When the initial uptake of MoOCl4 after the inhibitor bis(dimethylamino)dimethylsilane (100 Pa; a layer with a one-molecule gap in each cell wherever it stays) on bare W(110) as against amorphous SiO₂ with 4.1 × 10¹⁴ OH/cm² (precursor at 10 Pa) is calculated with transition-state theory on rev-vdW-DF2//r2SCAN+rVV10 (no better than guessing on published processes) (remark: this method missed its lab check on sticking probabilities; first steps on ideal surfaces, not a film's selectivity; one patch of a glass that a learned potential made; the slab has a lower form; this approach missed its lab check on selectivity; uptake on W(110) may be too high), the log10[uptake rate on W(110) / uptake rate on SiO₂] at 250 °C is 7.3.